First-principles data

We ran ωB97M-V//ωB97X-D3(BJ) on the gas-phase dissociation InHMeCl⁻ → InHCl + CH3⁻ (remark: not checked against measurements) and found that its dissociation energy at 0 K is 3.60 eV. When the reaction Ru(CO)₄(g) + e⁻ → Ru(CO)₃(g) + CO⁺(g) + 2e⁻ is calculated with r2SCAN-D4//ωB97X-D3(BJ) (remark: not checked against measurements), the thermochemical threshold energy at 0 K is 15.72 eV. When a Zn atom (bonded to 4 O at 1.92 to 2.04 Å) in amorphous InGaZnO_x (In/Ga/Zn molar ratio 4/1/1) (defect-free, quenched sample 1) is calculated with r²SCAN (remark: such values missed their lab check; a learned potential made the glass), the quadrupole coupling C_Q of ⁶⁷Zn is -16.8 MHz and the field-gradient asymmetry η is 0.58. We ran r2SCAN+rVV10 on atomic F adsorbed on TiN(111), with a full layer of F in the places of the next N (coverage 1.08 per nm²) (remark: an idealized termination; a bond of the surface opens) and found that its net Bader charge on the adsorbate is -0.77 e, its work function change on adsorption is 0.49 eV and its magnitude of the adsorbate's Hirshfeld spin moment is 0.00 μB. We ran r2SCAN ΔSCF on a Ga atom (neighbours O at 1.79, 1.84 and 1.86 Å; H at 1.65 Å; nearest metal Zn at 2.98 Å; 1.65 Å from the defect) at an O vacancy holding one H (charge +1; as H on metal; the missing O was bonded to 2 Ga and 1 Zn; nearest metals Ga at 1.8 Å, Zn at 1.9 Å, Zn at 2.5 Å, Ga at 3.2 Å and Zn at 3.6 Å) in amorphous oxide of Ga and Zn in the atomic ratio 1:2 (remark: not checked against measurements; a learned potential made the glass; includes a lasting rearrangement of the glass; without the cell's charged background, about 0.2 eV higher per unit of positive charge) and found that its core-level Ga 2p binding-energy shift (relative to its element's mean in the defect-free film) is -0.07 eV. When gaseous (CH3)2CHNHNNC(CH3)2 is calculated with ωB97M-V//ωB97X-D3(BJ) (remark: not checked against measurements), the adiabatic electron affinity is 0.53 eV. We ran HSE06 on r2SCAN+rVV10 geometries on a 4-layer stack of WS2 in AbA BcB CbC BaB stacking (sites lettered from the bottom, anions in capitals) (remark: not checked against measurements) and found that its valence band maximum relative to the vacuum above (at Γ) is -5.607 eV, its share of the valence band maximum on layer 1 from the bottom is 8 %, its share of the valence band maximum on layer 2 from the bottom is 36 %, its share of the valence band maximum on layer 3 from the bottom is 42 %, its share of the valence band maximum on layer 4 from the bottom is 14 % and its conduction band minimum relative to the vacuum above (at K) is -3.898 eV. We ran r2SCAN+rVV10 on GeCl4 adsorbed on β-Si3N4(0001) with 6.0 NH2 and 6.0 NH per nm² (coverage 0.67 per nm², intact) (remark: a bond of the surface opens) and found that its net Bader charge on the adsorbate is -0.35 e and its vacuum level shift on adsorption is 1.85 eV. We ran r2SCAN+rVV10 on a substrate-free alpha-Ga₂O₃ film (R-3c corundum) with (01-12) orientation and 8 layers of cations (indexed on a 5.0 × 5.0 × 13.4 Å cell, with 1 H2O taken up on each face per 27 Å² cell) (remark: not checked against measurements) and found that its surface stress along the cell's 4.99 Å edge (positive if tensile) is 1.52 N/m, its surface stress perpendicular to the cell's 4.99 Å edge (positive if tensile) is 1.39 N/m and its magnitude of the shear surface stress along the cell's 4.99 Å edge is 0.85 N/m. We ran harmonic transition-state theory on RPBE//rev-vdW-DF2 on the reaction Ti(cyclo[CCHCHCHCH])(CH3)2(Cp)* → Ti(CH3)2(Cp)* + cyclo[CCHCHCHCH]* on Si-terminated C54-TiSi2(111) (remark: the surface itself rearranges; the path may rise further; only an estimate, as no saddle converged) and found that its log10 of the backward rate constant in s⁻¹ (300 °C, per site at unit coverages) is 9.2. When a free-standing (001) film of 5 cation layers cut from anatase (I41/amd) TiO2 (bare) is calculated with r2SCAN+rVV10 (remark: not checked against measurements; these methods wrongly put other TiO2 phases below rutile), the energy relative to the bulk rutile (P42/mnm) phase is 478.7 meV per cation and the energy of the crystal that it was cut from relative to the bulk rutile (P42/mnm) phase is -4.3 meV per cation. When an adlayer of atomic Si on Co/Si-terminated CoSi2(110) (1.21 nm² cell) is calculated with optB88-vdW//rev-vdW-DF2 (remark: not checked against measurements; lies above a mixture of thinner and denser layers in rev-vdW-DF2), the mean formation energy per adsorbate (2.5 per nm², against SiH4(g) and H2(g)) is -0.15 eV, the mean formation energy per adsorbate (4.9 per nm², against SiH4(g) and H2(g)) is -0.17 eV, the mean formation energy per adsorbate (7.4 per nm², against SiH4(g) and H2(g)) is -0.17 eV and the mean formation energy per adsorbate (9.9 per nm², against SiH4(g) and H2(g)) is -0.18 eV. We ran r²SCAN on cleavage on the (0001) plane of SiC [P63mc] (4H polytype) (remark: this method missed its lab check; may depend on the slab's thickness; leaves out plastic flow and lattice trapping) and found that its Griffith mode-I fracture toughness is 1.87 MPa m^0.5. We ran r2SCAN on r2SCAN+rVV10 geometries on one Ne atom in silicon (amorphous, hydrogenated, 10 at.% H, cell formula H₁₂Si₁₀₈) (at one cell's bottleneck, in a ring of 8 Si atoms, centred 2.29 Å from the nearest atom of the undisturbed glass, closest contact Ne to Si 2.47 Å) (remark: not checked against measurements; a learned potential made the glass) and found that its barrier to permeation (highest point of the easiest path through the glass, relative to the free gas) is 2.21 eV and its barrier to diffusion (highest point of the easiest path through the glass, relative to the lowest site) is 1.95 eV. When an O atom (bonded to 2 Ga and 1 Zn; 2.61 Å from the defect) at interstitial H (charge -1; as a hydroxyl; nearest metals Zn at 2.6 Å, In at 2.6 Å, In at 2.7 Å, Ga at 3.0 Å and Ga at 3.1 Å) in amorphous InGaZnO_x (In/Ga/Zn molar ratio 1/3/2) is calculated with r²SCAN (remark: such values missed their lab check; a learned potential made the glass; metals trap two of the electrons, and in HSE06 such forms are almost never as stable as charge +1), the quadrupole coupling C_Q of ¹⁷O is 5.23 MHz and the field-gradient asymmetry η is 0.08. We ran RPBE//rev-vdW-DF2 on the loss of one O atom from adsorbed CCCHCHO to the Cu(111) surface, leaving CHCHCC* and O* and found that its activation barrier from the adsorbed reactant is 1.95 eV.